{"compound": "Ge2MgPtSr", "space_group": "I-4m2", "system": "+1.5% biaxial strain in the (001) plane", "method": "PET-MAD-S 1.6 (machine-learned potential)", "energy difference ΔE with respect to the unstrained lattice [meV atom⁻¹]": 3.039, "mean in-plane stress (negative in compression) [GPa]": 1.540}
{"compound": "AlInO3", "space_group": "R3m", "system": "+1.5% uniaxial strain along [11-20], other dimensions held", "method": "PBEsol+D3(BJ)", "energy difference ΔE with respect to the unstrained lattice [meV atom⁻¹]": 2.214, "uniaxial stress (tension positive) [GPa]": 4.241}
{"compound": "HfLi2Se5Sr2", "space_group": "C2/m", "system": "-0.5% biaxial strain in the (001) plane", "method": "PET-OMAD-S (machine-learned potential)", "energy difference ΔE with respect to the unstrained lattice [meV atom⁻¹]": 0.331, "mean in-plane stress (negative in compression) [GPa]": -0.462}
{"compound": "AgAl3As2Te2", "space_group": "P-4m2", "system": "-0.8% biaxial strain in the (100) plane", "method": "GGA-PBEsol", "energy difference ΔE with respect to the unstrained lattice [meV atom⁻¹]": 1.167, "mean in-plane stress (negative in compression) [GPa]": -0.894}
{"compound": "Mg3MoP4", "space_group": "Pmn21", "system": "-1% uniaxial strain along [100]", "method": "r²SCAN", "energy difference ΔE with respect to the unstrained lattice [meV atom⁻¹]": 0.334, "uniaxial stress (tension positive) [GPa]": -0.445}
{"compound": "Ni2TeY2", "space_group": "P-6m2", "system": "+2% biaxial strain in the (0001) plane", "method": "SevenNet-0 (machine-learned potential)", "energy difference ΔE with respect to the unstrained lattice [meV atom⁻¹]": 6.494, "mean in-plane stress (negative in compression) [GPa]": 2.273}
{"compound": "Al2In2NP3", "space_group": "Pmm2", "system": "-3% uniaxial strain along [010]", "method": "GGA-PBEsol", "energy difference ΔE with respect to the unstrained lattice [meV atom⁻¹]": 7.526, "uniaxial stress (tension positive) [GPa]": -4.081}
{"compound": "Ga2Te3", "space_group": "I41md", "system": "-0.75% biaxial strain in the (001) plane", "method": "r²SCAN", "energy difference ΔE with respect to the unstrained lattice [meV atom⁻¹]": 0.784, "mean in-plane stress (negative in compression) [GPa]": -0.473}
{"compound": "high-temperature hexagonal Al2BaO4", "system": "-1.5% uniaxial strain along [0001]", "method": "MACE-MPA-0 (machine-learned potential)", "energy difference ΔE with respect to the unstrained lattice [meV atom⁻¹]": 1.980, "uniaxial stress (tension positive) [GPa]": -2.748}
{"compound": "Ge4PbSn", "space_group": "Imm2", "system": "+4.5% shear strain between [010] and [100]", "method": "PET-OMAD-S (machine-learned potential)", "energy difference ΔE with respect to the unstrained lattice [meV atom⁻¹]": 2.358, "shear stress component [GPa]": 0.607}
{"compound": "AlN2Sc", "space_group": "P-4m2", "system": "+1% biaxial strain in the (001) plane", "method": "SCAN", "energy difference ΔE with respect to the unstrained lattice [meV atom⁻¹]": 1.631, "mean in-plane stress (negative in compression) [GPa]": 2.041}
{"compound": "Ga3InSeTe3", "space_group": "P3m1", "system": "-1.5% biaxial strain in the (0001) plane", "method": "DFT-LDA", "energy difference ΔE with respect to the unstrained lattice [meV atom⁻¹]": 3.966, "mean in-plane stress (negative in compression) [GPa]": -1.482}
{"compound": "O3W", "space_group": "P-421m", "system": "-2.25% biaxial strain in the (100) plane", "method": "rVV10", "remark": "doubtful: the cells may differ in a second way, such as a distortion that only some of them made, so their differences needn't come from the stated change", "energy difference ΔE with respect to the unstrained lattice [meV atom⁻¹]": -0.780}
{"compound": "SiCN2", "space_group": "Pmn21", "system": "+3% biaxial strain in the (001) plane, other dimensions held", "method": "GGA-PBEsol", "energy difference ΔE with respect to the unstrained lattice [meV atom⁻¹]": 27.31, "mean in-plane stress (negative in compression) [GPa]": 15.74}
{"compound": "Br5In2K3", "space_group": "I4/mmm", "system": "+2.25% shear strain between [110] and [001]", "method": "r²SCAN+SOC", "energy difference ΔE with respect to the unstrained lattice [meV atom⁻¹]": 0.200, "shear stress component [GPa]": 0.079}
{"compound": "CdCl6RhTl", "space_group": "P312", "system": "+1% biaxial strain in the (10-10) plane", "method": "optB88-vdW", "energy difference ΔE with respect to the unstrained lattice [meV atom⁻¹]": 0.541, "mean in-plane stress (negative in compression) [GPa]": 0.262}
{"compound": "cubic perovskite BaO3Zr", "system": "+1% uniaxial strain along [001]", "method": "rigid-ion Morse (force field)", "energy difference ΔE with respect to the unstrained lattice [meV atom⁻¹]": 1.527, "uniaxial stress (tension positive) [GPa]": 3.250}
{"compound": "cubic CdS", "space_group": "F-43m", "system": "+4.5% shear strain between [110] and [001]", "method": "GGA-PBEsol", "energy difference ΔE with respect to the unstrained lattice [meV atom⁻¹]": 4.095, "shear stress component [GPa]": 1.175}
{"compound": "BCaMg2N3", "space_group": "P63/mmc", "system": "-1.5% biaxial strain in the (0001) plane", "method": "MACE-MPA-0 (machine-learned potential)", "energy difference ΔE with respect to the unstrained lattice [meV atom⁻¹]": 4.182, "mean in-plane stress (negative in compression) [GPa]": -3.179}
{"compound": "Al2MgO4 spinel", "space_group": "Fd-3m", "system": "+2.4% uniaxial strain along [111]", "method": "GGA-PBEsol", "energy difference ΔE with respect to the unstrained lattice [meV atom⁻¹]": 5.758, "uniaxial stress (tension positive) [GPa]": 8.094}
{"compound": "InN2Sc", "space_group": "R-3m", "system": "+2.4% biaxial strain in the (0001) plane, other dimensions held", "method": "DFT-LDA", "energy difference ΔE with respect to the unstrained lattice [meV atom⁻¹]": 20.77, "mean in-plane stress (negative in compression) [GPa]": 11.29}
{"compound": "Ge5Si", "space_group": "I-4m2", "system": "+0.8% biaxial strain in the (001) plane", "method": "r²SCAN", "energy difference ΔE with respect to the unstrained lattice [meV atom⁻¹]": 1.056, "mean in-plane stress (negative in compression) [GPa]": 1.098}
{"compound": "β-GaS", "system": "+2.25% uniaxial strain along [0001]", "method": "vdW-DF-C09", "energy difference ΔE with respect to the unstrained lattice [meV atom⁻¹]": 1.065, "uniaxial stress (tension positive) [GPa]": 0.660}
{"compound": "AlGaN3Sc", "space_group": "P3m1", "system": "-0.75% biaxial strain in the (0001) plane", "method": "r²SCAN", "energy difference ΔE with respect to the unstrained lattice [meV atom⁻¹]": 2.174, "mean in-plane stress (negative in compression) [GPa]": -4.586}